Computed values

According to r2SCAN on r2SCAN+rVV10 geometries, 2H-WSe2 (P63/mmc) substitutionally doped with hafnium to 6.7×10²⁰ cm⁻³ (4.17% of the tungsten sites) (neutral dopants periodically arranged in the layered bulk, cell fixed to the undoped r2SCAN+rVV10 one, spin-orbit interaction omitted) (remark: the same calculation in HSE06 missed its lab check) has a computed shift in band-gap energy when the undoped host is given as many holes, balanced by a uniform negative background charge of 0.013 eV. At the r2SCAN+rVV10//rev-vdW-DF2 level, NbCl5 adsorbed on the Si-terminated NbSi2(10-12) surface pre-covered by 9.8 H nm⁻² (surface cell area 1.53 nm²) (remark: the same calculation in rev-vdW-DF2 missed its lab check on clean surfaces; the surface itself rearranges; the layer rearranges into a higher form than its reference, and a lower one may exist; it may split as it lands) shows a ΔΔE_ads vs. clean surface (positive = weaker binding) of 1.28 eV. At the optB88-vdW//rev-vdW-DF2 level, the reaction Si3H8* → SiH3SiHSiH3* + H* on Co/Si-terminated CoSi(100) precovered with 0.6 iPr-dad per nm² (1.56 nm² cell, iPr-dad: 1,4-diisopropyl-1,4-diazabutadiene) (remark: the same calculation in rev-vdW-DF2 missed its lab check on clean surfaces' barriers; an adsorbate has partly split; an adsorbed state may be short-lived; it may split as it lands) shows an activation energy (E_a) relative to the adsorbed reactant state of 0.32 eV. According to ωB97M-V/SMD//B3LYP-D4, the aqueous SiH(SiH3)F-SiH3 + H3O⁺ reaction (acid hydrolysis of the Si–Si bond in a cluster model of silicon) (3 added explicit waters, c(etchant) = 1 mol/L, along the associative path) (remark: this method missed its lab check; the change with temperature is unreliable; probably too high, as the hydronium must stay beside the bond) has an effective activation Gibbs energy at 80 °C (maximum rise above the lowest preceding minimum, reactants included) of 169.5 kJ mol⁻¹, a log₁₀(k_TST/s⁻¹) per bond (80 °C, [etchant] = 1 M) of -12.2, an effective activation Gibbs energy at 160 °C (maximum rise above the lowest preceding minimum, reactants included) of 186.3 kJ mol⁻¹ and a log₁₀(k_TST/s⁻¹) per bond (160 °C, [etchant] = 1 M) of -9.5. According to HSE06-D3(BJ)//r2SCAN+rVV10 with a ωB97M-V cluster correction, the reaction O-H* + Si2Cl6 + NMe3 → O-Si(SiCl3)Cl2* + NMe3·HCl (first ligand exchange; SiCl3 = trichlorosilyl) on α-cristobalite SiO2(101) surface with 4.9 single silanol groups/nm² (1.63 nm² supercell) (remark: not checked against measurements) has a ΔE_coads, both molecules before reaction, negative if bound of -1.52 eV. According to PBE0-D3(BJ)//ωB97X-D3(BJ), the abstraction reaction Ti(CH3)Cl3 + CH3 → Ti(CH2)Cl3 + CH4 in the gas phase (remark: the same calculation in ωB97M-V missed its lab check on activation energies) has a doublet TS enthalpy relative to isolated reactants (T = 298 K) of 17.9 kJ mol⁻¹. At the PBEsol on HSE06 geometries level, an Y_Hf-S_O pair in m-HfO2 (charge 0, spin 1/2, on the O site with 3 Hf at a mean 2.08 Å, about C1 symmetry, nucleus: Hf with 7 O at 2.06 to 2.27 Å and 1 S at 2.76 Å, 2.76 Å from the atom with the most spin) (remark: this charge is never the stable one; the isotropic part lacks core polarization) shows a ¹⁷⁷Hf Fermi contact hyperfine interaction of -8.56 MHz and a ¹⁷⁷Hf anisotropic hyperfine parameter b (A∥ = a + 2b) of 0.22 MHz. At the r2SCAN level, an added Pt atom in NiSi2 in Fm-3m (having taken the site of one Ni, which it pushed off) (remark: the real crystal may never be dilute in its defects) shows a ΔV_rel, 192-site supercell of 16.4 Å3, a shortest defect–Si distance of 2.44 Å and a Bader charge on the Pt point-defect atom of -2.18 e. According to ωB97M-V/SMD//B3LYP-D4, the first transition state in the aqueous oxidation of the Si-H bond of SiH(NH2)2-H (a cluster model of hydrogen-rich nitride or polysilazane) by HO2⁻ (3 further explicit waters, etchant at 1 mol/L, multistep oxidation; at this point: Si-O forms and H transfer) has a bond order (Wiberg) of the Si–H linkage to the departing fragment of 0.89, an intrinsic atomic orbital (IAO) charge on the Si center of 1.24 e, an IAO partial charge of the leaving hydrogen atom of -0.21 e and a Si-O WBO (bond being formed) of 0.08. According to TASK on r2SCAN+rVV10 geometries, 2H-MoTe2 (P63/mmc) substitutionally doped with arsenic to 4.1×10²⁰ cm⁻³ (1.56% of the tellurium sites) (neutral dopants periodically arranged in the layered bulk, cell fixed to the undoped r2SCAN+rVV10 one, spin-orbit interaction omitted) (remark: not checked against measurements) has a shift of the valence band maximum on doping, referenced to the host atomic cores of 0.088 eV, a Bloch character retained by the valence band edge of 85 %, an As share of the VB edge of 3.7 %, a minority-minus-majority spin splitting of the valence band maximum (VBM) of 0.041 eV, an energy shift of the bottom of the conduction band on doping, with the cores of the host atoms lined up of 0.023 eV and a Bloch character retained by the conduction band edge of 98 %. According to HSE06, a Si vacancy near the interface of a HfO2/SiO2 stack on Si(110) (Si region, 6.5 Å from its upper (110) boundary with SiO2 (interface no. 1), 4 Si in the site's first coordination shell) (remark: one site in one model; a nearby site is lower; a lower state of another sort isn't counted; a broken-symmetry spin state; this method missed its lab check; includes rebonding) has an E − E_v of Si for the vertical 0 → -1 transition of 0.96 eV, a lattice relaxation energy following the vertical 0 → -1 transition of 0.24 eV, an E − E_v of Si for the vertical -1 → 0 transition of 0.51 eV, a lattice relaxation energy following the vertical -1 → 0 transition of 0.21 eV and a total mass-weighted displacement, 0/-1 of 2.3 amu^½ Å. At the r2SCAN level, an H atom (neighbours Ga at 1.65 Å (which has 4 O), Zn at 1.69 Å (3 O); nearest O at 2.63 and 2.64 Å) at an O vacancy holding one H (charge +1; as H on metal; the missing O was bonded to 2 Ga and 1 Zn; nearest metals Zn at 1.7 Å, Ga at 1.8 Å, Ga at 3.1 Å, Ga at 3.3 Å and Ga at 3.3 Å) in amorphous GaZnO_x (Ga/Zn = 2/1) (remark: such values missed their lab check, which had only other elements; a learned potential made the glass) shows a C_Q(²H) of 0.083 MHz and a quadrupolar asymmetry of 0.26. At the PBE0-D3(BJ)//ωB97X-D3(BJ) level, the gas-phase insertion pathway from RuCl2(CO)3 + SiF2 to Ru(SiClF2)Cl(CO)3 (remark: the same calculation in ωB97M-V missed its lab check on transition metals' reaction enthalpies) shows a ΔH of reaction at 298 K of -292.8 kJ mol⁻¹. According to r2SCAN, an ordered alloy formed by replacing 1 out of every 16 Mo atoms with Ca in Mo in Im-3m, No. 229 (uncharged Mo15Ca ordered cell, symmetry Pm-3m, pulled along [100] under uniaxial stress) has a volume strain ε_V in tension at ε = 15% of 5.9 %. At the HSE06-D3(BJ)//r2SCAN+rVV10 level, the etch step (*Si)2SiCl2 + HCl(g) → (*Si)SiCl3 + *SiH (HCl breaking the Si-Si back bond; once the site has reacted with 1 Cl2) on Si0.5Ge0.5(100)-(2×1), with one Cl on each dimer atom (at the Si that starts bonded to Cl at 2.04, Cl at 2.06, Si at 2.33 and Si at 2.33 Å, whose 2.33 Å bond breaks, 1.22 nm² cell) (remark: not checked against measurements; includes the strain of a crowded layer; one random arrangement of the alloy) shows an adsorption energy E_ads before reaction (negative = exothermic) of -0.19 eV, a ΔE (separated reactants → product) of -0.72 eV and a net energy change from non-interacting reactants to product at the preferred site among those tested of -1.00 eV. According to HSE06, near-interface As_Ga in the Al2O3/As-terminated GaAs(001) system (2.5 Å from interface 2 on the GaAs side, lower As-terminated GaAs (001) abutting Al2O3, 4×As coordination) (remark: one site in one model) has an integrated spin density in charge state +2 of 0.00 Bohr magnetons, a shortest bond length of the As atom, to As, charge state +2 of 2.410 Å and an intrinsic atomic orbital charge, As atom, q = +2 of 0.31 e. According to r2SCAN, an extra Bi atom in amorphous Ti47N33O20 (relaxed from the largest voids, mean over sites) (remark: a learned potential made the glass) has a net atomic charge of Bi from Bader analysis, saddle point of the easiest hop of -0.69 e, a Bi Bader volume in the transition state for the lowest-barrier migration hop of 29.9 Å3, a Bi magmom at the transition state of the easiest hop of 0 Bohr magnetons and a closest-atom distance from Bi at the transition state of the lowest-barrier diffusion hop of 2.57 Å. At the r2SCAN level, an In atom (bonded to 6 O; 3.53 Å from the defect) at an O vacancy with one H 2.6 Å away (charge -1; as H on metal; the missing O was bonded to 2 In and 1 Ga; the metals nearest to the vacant site are In at 1.4 Å, In at 1.9 Å, Ga at 2.2 Å, In at 3.4 Å and In at 3.4 Å) in amorphous In-Ga oxide (In:Ga = 2:1) (remark: such values missed their lab check, which had only other elements; a learned potential made the glass; metals trap two of the electrons, and in HSE06 such forms are almost never as stable as charge +1) shows a C_Q (e²qQ/h) of ¹¹⁵In of -89 MHz and a quadrupolar asymmetry of 0.18. At the harmonic transition-state theory on RPBE//rev-vdW-DF2 level, the reaction SiBr2I2* → SiBr2I* + I* on Si-terminated TiSi(210) (axes b < c < a) (remark: an adsorbate has partly split; it probably has a faster way to split; no saddle, as the path falls straight to the products; further bonds break past the saddle) shows a log10 of the forward rate coefficient in s⁻¹ at 200 °C of 11.7, a log10 of the forward rate coefficient in s⁻¹ at 300 °C of 11.8 and a log10 of the forward rate coefficient in s⁻¹ at 400 °C of 11.9. At the harmonic transition-state theory on r2SCAN+rVV10//rev-vdW-DF2 level, CH3CH2OH* → CH3CHOH* + H* on Ir(111) with 1.9 hfac ligands per nm² preadsorbed (1.61 nm² cell, hfac: hexafluoroacetylacetonate) (remark: the same calculation in rev-vdW-DF2 missed its lab check on clean surfaces' barriers; the barrier may be too high, as the path starts above the reactants' lowest state) shows a log10 of the forward rate coefficient in s⁻¹ at 200 °C of 3.1, a log10 of the forward rate coefficient in s⁻¹ at 300 °C of 4.9, a log10 of the forward rate coefficient in s⁻¹ at 400 °C of 6.2 and a log10 of the reverse rate constant in s⁻¹ at 300 °C, per site at unit coverages of 4.4. According to optB86b-vdW on r2SCAN geometries, beryllium impurity atoms dissolved in VN in P-6m2, No. 187 (Δμ_i ≤ 0 and vacancy E_f ≥ 0 as the only bounds on the rich limits, no limits from other compounds) (remark: the same calculation in r2SCAN missed its lab check; a structure wasn't relaxed in its final electronic state; this route is in doubt) has an activation energy for V-vacancy-mediated diffusion at equilibrium under V-rich conditions, referenced to the most stable site of 7.80 eV, an equilibrium activation energy for diffusion by the N vacancy mechanism, relative to its most stable site (V-rich limit) of 5.09 eV, an equilibrium activation energy for diffusion by the V vacancy mechanism, relative to its most stable site (N-rich limit) of 3.46 eV and an activation energy for N-vacancy-mediated diffusion at equilibrium under N-rich conditions, referenced to the most stable site of 11.69 eV. According to rev-vdW-DF2, an ordered monolayer of the thiol C12H23F3S (R-SH → RS* + ½ H2, R = 12,12,12-trifluorododecyl) on unmodified nickel (111) (3.85 × 10¹⁴ molecules/cm², 1 per cell) (remark: not checked against measurements; uncertain by about 0.2 μB) has a change in slab spin moment due to the molecular overlayer (ferromagnetic state) of -0.3 μB per molecule. At the RPBE//rev-vdW-DF2 level, the reaction Ru(C6H6)(chd)* → Ru(chd)* + C6H6* on Al-terminated RuAl(100) precovered with 4.3 C2H5 per nm² (1.61 nm² cell, chd: 1,3-cyclohexadiene) (remark: the barrier may be too high, as the path starts above the reactants' lowest state; the saddle has no imaginary mode on a rigid slab) shows a TS energy vs. gas-phase reactant of 4.03 eV. At the r2SCAN+rVV10 with HSE06 band edges level, a Bi_S center in wurtzite CdS (under the most favourable growth conditions for the dopant, Δμ_Bi = 0 eV and Δμ_S = -1.57 eV relative to the elemental phases) (remark: an unsure finite-size correction; not checked against measurements) shows a defect formation energy of the +3 charge state for E_F at the valence band edge of -0.19 eV.